DFT results

FeB-type TiSi, neutral silicon vacancy, 32-atom cell, Si-rich; PET-MAD-S 1.6 (machine-learned potential); E_f: 2.34 eV
Sc4YN5 (#12), neutral nitrogen vacancy (next to 4 Sc and 2 Y), 50-atom cell, from the pure elements; DFT (PBE); E_f: 2.99 eV
MgZnO2 (R-3m), neutral Mg vacancy, 28-atom cell, from the pure elements; PBE+D3 (remark: doubtful: it includes the strain energy of another functional's geometry); E_f: 7.77 eV
GaAl6PAs6 (#1), neutral aluminum vacancy (site 6 of 6), 28-atom cell, from the pure elements; DFT (PBEsol); E_f: 4.13 eV
In3AlO6 (#146), neutral oxygen self-interstitial, 40-atom cell, from the pure elements; MACE-MPA-0 (machine-learned potential); E_f: 1.82 eV
SnTe2 (#141), neutral copper at an interstitial site, 24-atom cell, Sn-rich; r²SCAN+SOC (remark: doubtful: it includes the strain energy of another functional's geometry); E_f: -0.14 eV
HfZr2N3 (P-3m1), neutral N vacancy (next to 3 Hf and 3 Zr), 24-atom cell, from the pure elements; DFT (PBE) (remark: doubtful: it includes the strain energy of another functional's geometry); E_f: 3.38 eV
1T-NbS2 (P-3m1), neutral Nb vacancy, under +1% of biaxial strain in the (0001) plane, 27-atom cell, Nb-rich; PBE+D3(BJ); E_f: 4.34 eV
WReO6 (#123), neutral hydrogen at an interstitial site, 32-atom cell, from the pure elements; DFT (PBEsol); E_f: 1.43 eV
TaWS2Se2 (#156), neutral tantalum vacancy, 24-atom cell, from the pure elements; DFT (r2SCAN) (remark: doubtful: it includes the strain energy of another functional's geometry); E_f: 4.47 eV
TaNb2N3 (#187), neutral niobium on the tantalum site, 24-atom cell, from the pure elements; DFT (PBE) (remark: doubtful: it includes the strain energy of another functional's geometry); E_f: -0.05 eV
LaYNb2O8 (#5), neutral oxygen vacancy (site 1 of 4), 24-atom cell, from the pure elements; SevenNet-0 (machine-learned potential); E_f: 5.99 eV
In4As3P (#215), neutral arsenic self-interstitial, 32-atom cell, from the pure elements; DFT (PBEsol); E_f: 2.56 eV
Li2MnNiO4 (I-4m2), neutral Ni-on-Mn antisite, 32-atom cell, from the pure elements; DFT (PBE); E_f: 2.37 eV
ZrTiNbN3 (#44), neutral titanium vacancy, 30-atom cell, from the pure elements; DFT (PBEsol); E_f: 2.86 eV
MgZn2O3 (#146), neutral oxygen vacancy (site 4 of 4), 24-atom cell, from the pure elements; DFT (PBEsol); E_f: 3.87 eV
Ge3Si3N8 (R3), neutral N interstitial, 28-atom cell, from the pure elements; DFT (PBEsol) (remark: doubtful); E_f: 3.49 eV
AgO (P42/mmc), neutral H interstitial, 32-atom cell, O-rich; DFT (PBEsol); E_f: 1.65 eV
Al2AsSb (#160), neutral aluminum vacancy (next to 1 As and 3 Sb), 28-atom cell, from the pure elements; DFT (PBE) (remark: doubtful); E_f: 2.26 eV
Na2ZnS2 (#72), neutral zinc on the sodium site, 30-atom cell, from the pure elements; DFT (PBE); E_f: 2.60 eV
9R Li, neutral lithium self-interstitial, 48-atom cell, from the pure elements; LAK (remark: doubtful: it includes the strain energy of another functional's geometry); E_f: 0.70 eV
CdSnO3 (#155), neutral tin vacancy, 30-atom cell, from the pure elements; DFT (PBEsol); E_f: 10.45 eV
cubic AlSb, neutral antimony vacancy, 32-atom cell, Al-rich; PET-OMat-S (machine-learned potential); E_f: 3.03 eV
InGaPAs (#24), neutral phosphorus on the gallium site, 32-atom cell, from the pure elements; MACE-MPA-0 (machine-learned potential); E_f: 1.84 eV